Within r2SCAN+rVV10, the band of the rock of CH3 bonded to N (the 2nd highest in wavenumber of 3 such; 3 modes per cell) at the reacting site after the step Mg-O-H* + Hf(NMe2)4 → Mg-O-Hf(NMe2)3* + HNMe2 (earlier: MgCp2 binds at O-H and loses Cp as CpH, then H2O replaces the grafted group's Cp with OH, releasing CpH) on α-cristobalite SiO2(101) with 4.9 single silanols per nm² (1.6 nm² cell) (remark: such values missed their lab check in r2SCAN+rVV10; the product may have lower forms) is found to have a harmonic freq. (intensity-weighted avg.) of 1155 cm-1 and an ω_harm (D in place of H) of 929 cm-1.